Simulation summary

r2SCAN+rVV10 predicts that a Br atom (bonded to 3 Cu of the surface) of reacted SiBr4 (split into Br3Si (on Cu) and Br (on Cu)) on uncovered (111) face of copper (at a coverage of 1.14/nm²) (remark: other products may be lower) has a shortest bond length Br-Cu (to the surface) of 2.49 Å, a longest bond length Br-Cu (to the surface) of 2.52 Å and a height above the adsorbate-free surface's top heavy atom of 2.0 Å.